{"compound": "K2NiF4-type Ba2ZrS4(001) covered by cubic indium phosphide (110)", "method": "r2SCAN+rVV10 with HSE06 band edges", "valence offset (film less substrate) [eV]": 0.807, "conduction offset (film less substrate) [eV]": 0.827}
{"compound": "R-3m Bi2Te3(0001) on I4/mcm KInTe2(100)", "method": "r2SCAN+rVV10 with HSE06 band edges", "valence offset (film less substrate) [eV]": 0.414, "conduction offset (film less substrate) [eV]": -0.934}
{"compound": "titanium dioxide (110) [P4_2/mnm] covered by cubic magnesium germanide (110)", "method": "r2SCAN+rVV10 with HSE06 band edges", "valence offset (film less substrate) [eV]": 3.18, "conduction offset (film less substrate) [eV]": 0.232}
{"compound": "cubic zinc telluride (110) covered by rhombohedral RbSmSe2(10-14)", "method": "r2SCAN+rVV10 with HSE06 band edges", "remark": "4f levels left out", "valence offset (film less substrate) [eV]": -0.470, "conduction offset (film less substrate) [eV]": 0.00763}